{"formula": "Na2Al2Te3S", "sg": "P1, #1", "xc": "HSE06", "calculated E_g (direct) [eV]": 2.98}
{"formula": "xenotime TmPO4", "xc": "HSE06", "remark": "4f levels left out", "calculated band gap [eV]": 8.2}
{"formula": "Sc3VO6", "sg": "Ia-3", "xc": "HSE06, on the structure from r2SCAN+U", "ε_∞": 4.10}
{"formula": "YRhGa3Ge", "sg": "I4/mmm, #139", "case": "spin polarization neglected", "xc": "r2SCAN", "formation energy [eV per atom]": -0.5}
{"formula": "olivine-type Mg2GeS4", "xc": "r2SCAN+rVV10", "formation energy [eV per atom]": -1.2}
{"formula": "NaCuSe2", "sg": "P21/c, #14", "case": "temperature: 600, bands: hse06, carriers: electrons, doping: 19", "xc": "phonons at Γ and the response to a field (r2SCAN+rVV10)", "static dielectric constant used in AMSET": 16.2, "effective polar phonon frequency in energy units [meV]": 15}
{"formula": "Sc7Ga2Te2", "sg": "Imm2", "case": "wavelength: 633, thickness: 10", "xc": "PBEsol", "a* − b*": -4.2}
{"formula": "Ti3C", "sg": "Immm, #71", "xc": "phonons alone in r2SCAN, at 300 K", "r2SCAN electron mean free path at 300 K, including any spin-orbit correction [nm]": 2.3, "phonon-limited electrical resistivity at 300 K [micro-ohm cm]": 59.85}
{"formula": "AuInSe2", "sg": "Cc, #9", "xc": "r2SCAN", "calculated E_g (direct) [eV]": 2.18}
{"formula": "(100) CaGa2S4 surface", "sg": "P21/c, #14", "xc": "r2SCAN", "surface formation energy [J/m2]": 0.5}
{"formula": "InAlO2", "sg": "R-3m", "xc": "Boltzmann equation in r2SCAN+rVV10", "fractional contribution of intermode tunnelling to κ_ph at T = 300 K from the phonon Boltzmann equation in r2SCAN [%]": 0.41, "mean relative phonon linewidth at 300 K (BTE, r2SCAN) [%]": 0.92}
{"formula": "Ca5Ga6O14", "sg": "Cmc21", "xc": "Boltzmann equation in r2SCAN", "fractional contribution of intermode tunnelling to κ_ph at T = 300 K from the phonon Boltzmann equation in r2SCAN [%]": 33.14, "mean relative phonon linewidth at 300 K (BTE, r2SCAN) [%]": 3.02}